bare m-ZrO2(-111) surface, O atom (in ClOS; bonded to S, and to Zr of the surface) of reacted SOCl2 (split into ClOS (on O and Zr) and Cl (on Zr)), surface concentration Γ = 0.75 nm⁻² by HSE06 ΔSCF on r2SCAN+rVV10 geometries (remark: its lab check passed, but had no case like this; other products may be lower) -> O 1s core ionization energy (relative to the vacuum level of the surface with no adsorbate, calibrated using one experimental peak) 537.68 eV, O 1s CLS relative to the substrate component 2.50 eV